Simulation summary

Within HSE06@PBE, CdHgBeZnS4 [Cm] is found to have a calculated band gap of 1.8 eV.